Computed values

Crystal; Symmetry; Case; Theory; Result
TiBr3; -; sheet, +0.75% uniaxial strain along a shortest lattice vector; PET-OMat-S (machine-learned potential); "elastic strain energy -0.896 meV per atom; uniaxial stress as force per unit width (positive for tension) -0.034 N/m"
ZrNbCN; P4/mmm; -; PET-OMAD-S (machine-learned potential); bulk modulus B0 257 GPa